| Crystal | System | Theory | Remark | Result |
|---|---|---|---|---|
| L1₁-ordered PtCu | Cd substitutional on Pt (Cd_Pt), x_Cd = 12.5% | PBEsol | - | DOS near E_F (about ±0.4 eV) 0.522 states/eV per atom |
| MgOsO4 | film, in (010) orientation,, film thickness ca. 13 Å, Miller indices {110} in the underlying tetragonal lattice, Se substitution at the outermost O positions | r2SCAN | doubtful | WF 5.34 eV |